Calculated properties

With r2SCAN meta-GGA, we obtain for a neutral Cu interstitial in VSbO5 in C2/c (28-atom cell, from the pure elements) a defect formation energy of 0.5 eV.
With r2SCAN+D3(BJ), we obtain for a neutral Ga vacancy (site 3 of 4) in Ga4TeSe3 in Pmn21 (32-atom cell, from the pure elements) (remark: doubtful) a defect formation energy of 2.5 eV.
Calculations on the neutral Nb_{Ru} defect (site 1 of 2) in tetragonal Nb5Ru3 in P4/mmm (supercell of 32 atoms, under ruthenium-rich conditions) with r2SCAN+rVV10 (remark: doubtful: it includes the strain energy of another functional's geometry) yield a defect formation energy of 0.0 eV.
With HSE06 hybrid DFT, we obtain for the neutral V_{Bi} defect in tetragonal Pd6AgBi in P4/mmm (32-atom supercell, referenced to the pure elements) (remark: doubtful: it includes the strain energy of another functional's geometry) a defect formation energy of 3.8 eV.
With TM, we obtain for a neutral B interstitial in TaW7 in R-3m (32-atom cell, W-rich) (remark: doubtful: it includes the strain energy of another functional's geometry) a defect formation energy of 2.0 eV.
With PET-OMat-S (machine-learned potential), we obtain for the neutral Mg_{Ga} defect (site 2 of 2) in tetragonal Mg3Ga2Si3N8 in P-4 (32-atom supercell, referenced to the pure elements) a defect formation energy of -0.3 eV.
Calculations on the neutral P_{Ga} defect (site 6 of 8) in trigonal ordered GaP0.25As0.75 in P3m1 (48-atom supercell, referenced to the pure elements) with PET-OMat-S (machine-learned potential) yield a defect formation energy of 2.3 eV.
Calculations on a neutral Ga-on-Mo antisite in HfMoGa6 in P4/mmm (32-atom cell, from the pure elements) with PET-MAD-S 1.6 (machine-learned potential) yield a defect formation energy of 1.3 eV.
With BLYP, we obtain for the neutral V_{Ge} defect (next to 5 Ge, 3 Mo and 2 W) in orthorhombic ordered W0.5Mo0.5Ge2 in Cmmm (36-atom supercell, referenced to the pure elements) (remark: doubtful: it includes the strain energy of another functional's geometry) a defect formation energy of -0.1 eV.
With DFT (PBEsol), we obtain for a neutral Pt-on-Rh antisite in Ir2RhPt in P4/mmm (32-atom cell, from the pure elements) a defect formation energy of 0.3 eV.
Calculations on a neutral Sb-on-Pd antisite in Pd3NiSb8 in R-3 (24-atom cell, from the pure elements) with PET-OMAD-S (machine-learned potential) yield a defect formation energy of 1.9 eV.
Calculations on a neutral H interstitial in Pt7Cu5 in Pmm2 (36-atom cell, Cu-rich) with r2SCAN meta-GGA yield a defect formation energy of 0.3 eV.
Calculations on a neutral S vacancy (site 4 of 7) in W3VS7Te in P3m1 (36-atom cell, from the pure elements) with MS0 (remark: doubtful: it includes the strain energy of another functional's geometry) yield a defect formation energy of 3.2 eV.
Calculations on a neutral vanadium antisite on the zinc site in orthorhombic ZnVAlO4 in Imma (28-atom supercell, referenced to the pure elements) with r2SCAN meta-GGA yield a defect formation energy of -0.9 eV.
With DFT (PBEsol), we obtain for the neutral V_{Sb} defect (next to 1 Al and 3 Ga) in orthorhombic In2Ga4AlSb7 in Imm2 (28-atom supercell, referenced to the pure elements) a defect formation energy of 2.6 eV.
With r2SCAN meta-GGA, we obtain for the neutral Sn_{i} defect in hexagonal Zr5Sn3S in P63/mcm (36-atom supercell, referenced to the pure elements) a defect formation energy of 5.6 eV.
With BEEF-vdW, we obtain for a neutral F interstitial in ScSi2NbO8 in I-4 (48-atom cell, from the pure elements) (remark: doubtful: it includes the strain energy of another functional's geometry) a defect formation energy of 2.3 eV.
With HSE06 hybrid DFT, we obtain for a neutral B interstitial in Nb2Cr in I4/mmm (27-atom cell, Nb-rich) (remark: doubtful: it includes the strain energy of another functional's geometry) a defect formation energy of 0.4 eV.
With DFT (PBEsol), we obtain for the neutral Fe_{Cr} defect (site 2 of 2) in orthorhombic MgFeCr4O8 in Imm2 (28-atom supercell, referenced to the pure elements) a defect formation energy of 1.8 eV.
Calculations on the neutral V_{Ti} defect in hexagonal Ti2RuAl3 in P63/mmc (36-atom supercell, referenced to the pure elements) with optPBE-vdW (remark: doubtful: it includes the strain energy of another functional's geometry) yield a defect formation energy of 2.5 eV.
With HSE06 hybrid DFT, we obtain for the neutral B_{Fe} defect (site 1 of 3) in hexagonal Fe7B3 in P63mc (supercell of 40 atoms, under iron-rich conditions) (remark: doubtful: it includes the strain energy of another functional's geometry) a defect formation energy of 2.7 eV.
Calculations on a neutral Se vacancy in ThSiSe in I4/mmm (30-atom cell, from the pure elements) with PET-MAD-S 1.6 (machine-learned potential) yield a defect formation energy of 5.0 eV.
With HSE06 hybrid DFT, we obtain for the neutral V_{Nb} defect in hexagonal ordered Ta0.6Nb0.4N in P-6m2 (40-atom supercell, referenced to the pure elements) (remark: doubtful: it includes the strain energy of another functional's geometry) a defect formation energy of 4.7 eV.
With vdW-DF3-opt1, we obtain for the neutral Zr_{Zn} defect in monoclinic ZrCu9Zn2 in C2/m (36-atom supercell, referenced to the pure elements) (remark: doubtful: it includes the strain energy of another functional's geometry) a defect formation energy of -1.2 eV.
With HSE06 hybrid DFT, we obtain for the neutral Ga_{i} defect in tetragonal Ga3Al2N2P3 in I-4m2 (50-atom supercell, referenced to the pure elements) (remark: doubtful: it includes the strain energy of another functional's geometry) a defect formation energy of 2.6 eV.
Calculations on the neutral V_{S} defect (next to 1 Cu and 3 Mn) in cubic CuMn5S8 in F-43m (28-atom supercell, referenced to the pure elements) with PET-OMat-S (machine-learned potential) yield a defect formation energy of 2.1 eV.
Calculations on the neutral Zn_{Sn} defect in monoclinic La2Zn5Sn in P21/m (32-atom supercell, referenced to the pure elements) with DFT (PBEsol) yield a defect formation energy of 1.3 eV.
Calculations on the neutral V_{Co} defect in cubic Nb3Co in Pm-3n (supercell of 32 atoms, under niobium-rich conditions) with PET-MAD-S 1.6 (machine-learned potential) yield a defect formation energy of 2.6 eV.
With DFT-LDA, we obtain for the neutral V_{Se} defect (4-fold site) in orthorhombic TlCuZrSe3 in Cmcm (36-atom supercell, referenced to the pure elements) (remark: doubtful: it includes the strain energy of another functional's geometry) a defect formation energy of 3.0 eV.
Calculations on the neutral Li_{i} defect in trigonal ordered Rb0.5K0.5PbAs in P3m1 (24-atom supercell, referenced to the pure elements) with AM05 (remark: doubtful: it includes the strain energy of another functional's geometry) yield a defect formation energy of 0.1 eV.
With MACE-MPA-0 (machine-learned potential), we obtain for a neutral Sc-on-Bi antisite in ScBiO3 in P-1 (30-atom cell, from the pure elements) a defect formation energy of -4.9 eV.
With rVV10, we obtain for the neutral Cu_{i} defect in orthorhombic MoVS3Se in Pmm2 (24-atom supercell, referenced to the pure elements) a defect formation energy of -0.3 eV.